Task: estimate the DFT (r2SCAN) result for the S-Al pair (SGe–AlGe) in diamond-cubic germanium (at the measured lattice, charge +1) (remark: such values missed their lab check; one k-point can split like atoms by about 0.3 eV).
Answer: initial-state Ge 2p binding-energy shift from the perfect crystal (mean over 3 atoms 3.1 Å from the defect's centre, the lower in value of 2 sorts there) -0.25 eV, initial-state Ge 2p binding-energy shift from the perfect crystal (mean over 3 atoms 3.1 Å from the defect's centre, the higher in value of 2 sorts there) 1.05 eV, initial-state Ge 2p binding-energy shift from the perfect crystal (one atom 4.2 Å from the defect's centre, the lower in value of 2 sorts there) 0.09 eV, initial-state Ge 2p binding-energy shift from the perfect crystal (mean over 6 atoms 4.2 Å from the defect's centre, the higher in value of 2 sorts there) 0.29 eV and initial-state Ge 2p binding-energy shift from the perfect crystal (mean over 3 atoms 5.0 Å from the defect's centre) 0.32 eV